Simulation summary

formula	space group	theory	bulk modulus [GPa]
Cu5Pt3Ni2	P2/m, no. 10	MACE-MPA-0 (machine-learned potential)	166
ZrGeN2	P4/mmm, no. 123	GGA-PBEsol	198